DFT results

a-In–Ga–Zn–O with cation ratio In:Ga:Zn = 3:2:1, Ga atom (neighbours O at 1.85, 1.91, 2.04 and 2.09 Å; H at 1.62 Å; nearest metal In at 3.07 Å; 1.62 Å from the defect) at an O vacancy holding one H (charge -1; as H on metal; the missing O was bonded to 2 In and 1 Ga; nearest metals Ga at 1.9 Å, In at 2.3 Å, In at 2.3 Å, In at 3.3 Å and In at 3.5 Å) by r2SCAN (remark: such values missed their lab check; a learned potential made the glass; it may ionize in a larger cell; metals trap two of the electrons, and in HSE06 such forms are almost never as stable as charge +1) → ⁷¹Ga quadrupolar coupling constant C_Q -27.7 MHz, EFG asymmetry parameter η 0.25
amorphous oxide of In and Ga in the atomic ratio 1:5, Ga atom (bonded to 4 O at 1.83 to 1.97 Å), quenched structure 7, no defects by HSE06 on r2SCAN geometries (remark: such values missed their lab check; a learned potential made the glass; the sign means little, as η is near 1) → ⁷¹Ga quadrupolar coupling constant C_Q 13.5 MHz
amorphous oxide of Ga and Zn in the atomic ratio 5:1, Ga atom (bonded to 4 O; 3.19 Å from the defect) at an O vacancy with one H 4.0 Å away (charge +1; as H on metal; the missing O was bonded to 3 Ga; the metals nearest to the vacant site are Ga at 1.7 Å, Ga at 2.1 Å, Ga at 2.4 Å, Ga at 3.0 Å and Ga at 3.4 Å) by r2SCAN (remark: such values missed their lab check; a learned potential made the glass; includes a lasting rearrangement of the glass) → ⁷¹Ga quadrupolar coupling constant C_Q -22.1 MHz, EFG asymmetry parameter η 0.85
amorphous Ga2O3, Ga atom (bonded to 4 O; 3.05 Å from the defect) at an O vacancy (charge +2; the missing O was bonded to 3 Ga; nearest metals Ga at 2.1 Å, Ga at 2.1 Å, Ga at 2.2 Å, Ga at 3.1 Å and Ga at 3.1 Å) by LAK on r2SCAN geometries (remark: such values missed their lab check; a learned potential made the glass) → ⁷¹Ga quadrupolar coupling constant C_Q -23.2 MHz
amorphous oxide of Ga and Zn in the atomic ratio 1:1, Ga atom (bonded to 4 O at 1.79 to 1.93 Å), quenched structure 3, no defects by r2SCAN (remark: such values missed their lab check; a learned potential made the glass) → ⁷¹Ga quadrupolar coupling constant C_Q 24.5 MHz, EFG asymmetry parameter η 0.56
amorphous oxide of In and Ga in the atomic ratio 1:2, Ga atom (bonded to 4 O; 3.23 Å from the defect) at interstitial H (charge -1; as H on metal; nearest metals Ga at 1.6 Å, Ga at 2.2 Å, Ga at 2.6 Å, In at 2.8 Å and Ga at 3.1 Å) by HSE06 on r2SCAN geometries (remark: such values missed their lab check; a learned potential made the glass; usually not the lowest form at this charge) → ⁷¹Ga quadrupolar coupling constant C_Q 25.4 MHz
amorphous oxide of Ga and Zn in the atomic ratio 2:1, Ga atom (bonded to 4 O; 3.28 Å from the defect) at an O vacancy holding one H (charge +1; as H on metal; the missing O was bonded to 2 Ga and 1 Zn; nearest metals Zn at 1.7 Å, Ga at 1.8 Å, Ga at 3.1 Å, Ga at 3.3 Å and Ga at 3.3 Å) by r2SCAN (remark: such values missed their lab check; a learned potential made the glass) → ⁷¹Ga quadrupolar coupling constant C_Q 19.3 MHz, EFG asymmetry parameter η 0.71
melt-quenched amorphous InGaZnO4 (quench rate 3 K/ps), Ga atom (bonded to 5 O; 3.73 Å from the defect) at interstitial H (charge +1; as a hydroxyl; nearest metals In at 2.6 Å, In at 2.6 Å, In at 2.6 Å, Zn at 2.7 Å and Zn at 3.0 Å) by r2SCAN (remark: such values missed their lab check; a learned potential made the glass) → ⁷¹Ga quadrupolar coupling constant C_Q -6.2 MHz, EFG asymmetry parameter η 0.69
a-In–Ga–Zn–O with cation ratio In:Ga:Zn = 1:4:1, Ga atom (bonded to 4 O; 3.69 Å from the defect) at interstitial H (charge -1; as a hydroxyl; nearest metals Ga at 2.3 Å, Zn at 2.6 Å, Ga at 2.6 Å, In at 2.8 Å and Zn at 2.9 Å) by LAK on r2SCAN geometries (remark: such values missed their lab check; a learned potential made the glass; metals trap two of the electrons, and in HSE06 such forms are almost never as stable as charge +1; includes a lasting rearrangement of the glass) → ⁷¹Ga quadrupolar coupling constant C_Q 16.4 MHz
a-In–Ga–Zn–O with cation ratio In:Ga:Zn = 2:3:1, Ga atom (bonded to 4 O; 2.61 Å from the defect) at interstitial H (charge +1; as a hydroxyl; nearest metals Ga at 2.3 Å, Ga at 2.6 Å, In at 2.6 Å, In at 3.0 Å and Ga at 3.0 Å) by LAK on r2SCAN geometries (remark: such values missed their lab check; a learned potential made the glass) → ⁷¹Ga quadrupolar coupling constant C_Q 9.1 MHz
amorphous In-Ga-Zn oxide (In:Ga:Zn = 2:1:3), Ga atom (bonded to 4 O; to 5 O without the defect; 2.28 Å from the defect) at an O vacancy (charge +2; the missing O was bonded to 1 In, 1 Ga and 2 Zn; nearest metals Zn at 2.2 Å, Ga at 2.3 Å, Zn at 2.4 Å, In at 2.6 Å and Zn at 3.4 Å) by r2SCAN (remark: such values missed their lab check; a learned potential made the glass) → ⁷¹Ga quadrupolar coupling constant C_Q 17.6 MHz, EFG asymmetry parameter η 0.84
a-In–Ga–Zn–O with cation ratio In:Ga:Zn = 1:2:1, Ga atom (bonded to 4 O; 3.13 Å from the defect) at an O vacancy holding two H (charge 0; as two H on metals; the missing O was bonded to 2 Ga and 1 Zn; nearest metals Ga at 1.7 Å, Zn at 2.6 Å, Ga at 2.6 Å, Ga at 3.1 Å and Ga at 3.1 Å) by LAK on r2SCAN geometries (remark: such values missed their lab check; a learned potential made the glass; includes a lasting rearrangement of the glass) → ⁷¹Ga quadrupolar coupling constant C_Q 8.0 MHz
amorphous In-Ga-Zn oxide (In:Ga:Zn = 1:3:2), Ga atom (bonded to 4 O; 3.10 Å from the defect) at an O vacancy (charge +2; the missing O was bonded to 2 Ga; nearest metals Ga at 1.6 Å, Ga at 2.7 Å, Zn at 2.8 Å, Ga at 3.1 Å and In at 3.5 Å) by LAK on r2SCAN geometries (remark: such values missed their lab check; a learned potential made the glass; includes a lasting rearrangement of the glass; the sign means little, as η is near 1) → ⁷¹Ga quadrupolar coupling constant C_Q -12.5 MHz